Computed values

Calculations on a Si atom (bonded to H and 3 Cl, and to O of the surface) of intact adsorbed SiHCl3 on amorphous InGaZnO4 with 6.9 OH groups/nm² (θ = 0.86 nm⁻²) with PBEsol ΔSCF on r²SCAN+rVV10 geometries (remark: not checked against measurements; one small patch, and a learned potential made the glass; the surface is metastable, as it has a lower form; at best metastable, as a reacted form is lower; a bond of the surface opens) yield a core-level Si 2p3/2 binding-energy shift (relative to Si bonded to H and 3 Cl in gaseous SiHCl3) of -2.35 eV.
Calculations on a Si atom (bonded to 2 N and 2 C) of intact adsorbed SiMe2(NMe2)2 on dried amorphous SiO2 surface with strained, exposed Si and a free OH density of 1.4 nm⁻² (θ = 0.69 nm⁻²) with PBEsol ΔSCF on r²SCAN+rVV10 geometries (remark: not checked against measurements; one small patch, and a learned potential made the glass; the surface is metastable, as it has a lower form) yield a core-level Si 2p3/2 binding-energy shift (relative to Si bonded to 2 N and 2 C in gaseous SiMe2(NMe2)2) of 1.43 eV.
Calculations on a Si atom (bonded to 3 H and N, and to 3 Mo of the surface) of intact adsorbed SiH3(NiPr2) on pristine molybdenum (110) substrate (θ = 0.89 nm⁻²) with PBEsol ΔSCF on r²SCAN+rVV10 geometries (remark: not checked against measurements; at best metastable, as a reacted form is lower) yield a core-level Si 2p3/2 binding-energy shift (relative to Si bonded to 3 H and N in gaseous SiH3(NiPr2), after adding the adsorbate-free surface's work function) of -1.26 eV.
Calculations on a Si atom (in Cl5Si2; bonded to 3 Cl and Si) of the adsorbed product of the step O-H* + Si2Cl6 → O-Si(SiCl3)Cl2* + HCl (SiCl3 = trichlorosilyl) on hydroxylated α-Al2O3(0001), with 15.3 bridging OH per nm² (coverage 0.73 per nm²) with PBEsol ΔSCF on r²SCAN+rVV10 geometries (remark: not checked against measurements; the product may have lower forms) yield a core-level Si 2p3/2 binding-energy shift (relative to Si bonded to 3 Cl and Si in gaseous Si2Cl6) of -3.18 eV.
Calculations on a Si atom (in H7NSi3; bonded to 2 H and N, and to 2 W of the surface; Si-N 1.82 Å, Si-surface W 2.53 to 2.65 Å) of reacted trisilylamine (split into H8NSi3 (on W) and H (on W)) on pristine tungsten (110) substrate (θ = 0.88 nm⁻²) with RPBE ΔSCF on r²SCAN+rVV10 geometries (remark: not checked against measurements; other products may be lower) yield a core-level Si 2p3/2 binding-energy shift (relative to Si bonded to 3 H and N in gaseous SiH3(NSi2H6), after adding the adsorbate-free surface's work function) of -1.82 eV.
Calculations on a Si atom (in C3H9Si; bonded to 3 C, and to O of the surface) of reacted SiMe3Cl (split into C3H9Si (on O) and Cl (on Hf)) on hydroxylated (-111) surface of monoclinic HfO2 with 2.3 terminal and 2.3 bridging OH groups per nm² (θ = 0.76 nm⁻²) with r²SCAN ΔSCF on r²SCAN+rVV10 geometries (remark: not checked against measurements; other products may be lower) yield a core-level Si 2p3/2 binding-energy shift (relative to Si bonded to 3 C and Cl in gaseous SiMe3Cl) of -0.65 eV, an initial-state part of the Si 2p3/2 shift (relative to Si bonded to 3 C and Cl in gaseous SiMe3Cl) of 0.19 eV and a final-state (screening) part of the Si 2p3/2 shift (relative to Si bonded to 3 C and Cl in gaseous SiMe3Cl) of -0.84 eV.
Calculations on a Si atom (bonded to 3 H and Cl) of intact adsorbed SiH3Cl on Ru(0001) with one hcp-bound O atom per four top-layer Ru atoms (2×2 periodicity) (θ = 0.99 nm⁻²) with PBEsol ΔSCF on r²SCAN+rVV10 geometries (remark: not checked against measurements; at best metastable, as a reacted form is lower) yield a core-level Si 2p3/2 binding-energy shift (relative to Si bonded to 3 H and Cl in gaseous SiH3Cl, after adding the adsorbate-free surface's work function) of -1.50 eV.
With RPBE ΔSCF on r²SCAN+rVV10 geometries, we obtain for a Si atom (in C2H6Si; bonded to 2 C, and to 2 Ir of the surface) of the adsorbed product of the step SiMe3* → SiMe2* + Me* (earlier: SiMe3(NMe2) dissociates at its bond to NMe2) on pristine iridium (111) substrate (θ = 0.98 nm⁻²) (remark: not checked against measurements; the product may have lower forms) a core-level Si 2p3/2 binding-energy shift (relative to Si bonded to N and 3 C in gaseous SiMe3(NMe2), after adding the adsorbate-free surface's work function) of -1.21 eV.